{"compound": "orthorhombic CaB₂O₄(001)/zinc-blende ZnTe(110) interface", "method": "r²SCAN+rVV10", "ideal work of separation [J/m^2]": 0.34, "shortest nearest-neighbor distance across the interface [Å]": 2.01, "interfacial dipole [eV]": -1.18}
{"compound": "AlPSb (37.5% Sb)/GeSn (12.5% Sn) interface, strained to Ge₀.₉₀₆₂₅Sn₀.₀₉₃₇₅ (110)", "method": "HSE06 + spin-orbit coupling", "remark": "this method failed a lab check: barrier for electrons", "conduction band offset E_c(Ge₀.₈₇₅Sn₀.₁₂₅) − E_c(AlP₀.₆₂₅Sb₀.₃₇₅) [eV]": -0.115}
{"compound": "orthorhombic Ru₂Si(010)/tetragonal NbP(103) interface", "method": "r²SCAN+rVV10", "ideal work of separation [J/m^2]": 3.44, "shortest nearest-neighbor distance across the interface [Å]": 2.28, "contact potential difference V_CPD [eV]": -0.12}
{"compound": "Zn0.875Mg0.125S0.0625Te0.9375/ZnTe on GaSb(001)", "method": "HSE06 + spin-orbit coupling", "conduction band offset E_c(ZnTe) − E_c(Zn₀.₈₇₅Mg₀.₁₂₅S₀.₀₆₂₅Te₀.₉₃₇₅) [eV]": 0.118, "valence band offset E_v(Zn₀.₈₇₅Mg₀.₁₂₅S₀.₀₆₂₅Te₀.₉₃₇₅) − E_v(ZnTe) [eV]": -0.130, "calculated bandgap of Zn₀.₈₇₅Mg₀.₁₂₅S₀.₀₆₂₅Te₀.₉₃₇₅ [eV]": 1.970, "calculated bandgap of ZnTe [eV]": 1.959}
{"compound": "crystalline Rh/a-HfO₂ interface, with 2 interfacial O atoms per nm²", "method": "r2SCAN", "remark": "a learned potential made the glass", "workfunction of the detached gate metal [eV]": 5.683, "unrelaxed work of separation [J/m^2]": 1.639}
{"compound": "cubic CuBr(110)/tetragonal AlInAs₂(112) [zincblende (110)] interface, coincidence cell 2", "method": "HSE06", "remark": "this method missed its lab check", "valence band offset E_v(CuBr) − E_v(AlInAs₂) [eV]": -0.45, "conduction band offset E_c(CuBr) − E_c(AlInAs₂) [eV]": 0.32}
{"compound": "InAsP (81.25% P)/In₀.₈₁₂₅Ga₀.₁₈₇₅As₀.₃₁₂₅P₀.₆₈₇₅ interface, strained to InP (001)", "method": "HSE06 + spin-orbit coupling", "conduction band offset E_c(In₀.₈₁₂₅Ga₀.₁₈₇₅As₀.₃₁₂₅P₀.₆₈₇₅) − E_c(InAs₀.₁₈₇₅P₀.₈₁₂₅) [eV]": -0.020, "valence band offset E_v(InAs₀.₁₈₇₅P₀.₈₁₂₅) − E_v(In₀.₈₁₂₅Ga₀.₁₈₇₅As₀.₃₁₂₅P₀.₆₈₇₅) [eV]": -0.049, "calculated bandgap of InAs₀.₁₈₇₅P₀.₈₁₂₅ [eV]": 1.166, "calculated bandgap of In₀.₈₁₂₅Ga₀.₁₈₇₅As₀.₃₁₂₅P₀.₆₈₇₅ [eV]": 1.097}
{"compound": "rhombohedral GeSb₂Te₄(0001)/orthorhombic NaAlF₄(010) interface", "method": "r²SCAN+rVV10", "ideal work of separation [J/m^2]": 0.22, "shortest nearest-neighbor distance across the interface [Å]": 3.30, "interfacial dipole [eV]": 0.34}
{"compound": "pyrochlore Lu₂Sn₂O₇(110)/zinc-blende AlSb(110) interface", "method": "r²SCAN+rVV10", "ideal work of separation [J/m^2]": 1.16, "shortest nearest-neighbor distance across the interface [Å]": 1.78, "interfacial dipole [eV]": -0.70}
{"compound": "olivine-type Ca₂GeO₄(100)/tetragonal Bi₂O₂Se(112) interface", "method": "r²SCAN+rVV10 with HSE06 band edges", "valence band offset E_v(Ca₂GeO₄) − E_v(Bi₂O₂Se) [eV]": -2.02}
{"compound": "cubic CdTe(110)/trigonal BaSb₂O₆(101̄1) interface", "method": "r²SCAN+rVV10", "ideal work of separation [J/m^2]": 0.37, "shortest nearest-neighbor distance across the interface [Å]": 2.24, "interfacial dipole [eV]": 0.08}
{"compound": "HgMgS (6.25% Hg)/Zn₀.₄₃₇₅Cd₀.₅₆₂₅S₀.₃₇₅Se₀.₆₂₅ interface, strained to ZnSe (001)", "method": "HSE06 + spin-orbit coupling", "conduction band offset E_c(Zn₀.₄₃₇₅Cd₀.₅₆₂₅S₀.₃₇₅Se₀.₆₂₅) − E_c(Hg₀.₀₆₂₅Mg₀.₉₃₇₅S) [eV]": -0.767, "valence band offset E_v(Hg₀.₀₆₂₅Mg₀.₉₃₇₅S) − E_v(Zn₀.₄₃₇₅Cd₀.₅₆₂₅S₀.₃₇₅Se₀.₆₂₅) [eV]": -1.163, "calculated bandgap of Hg₀.₀₆₂₅Mg₀.₉₃₇₅S [eV]": 3.808, "calculated bandgap of Zn₀.₄₃₇₅Cd₀.₅₆₂₅S₀.₃₇₅Se₀.₆₂₅ [eV]": 1.878}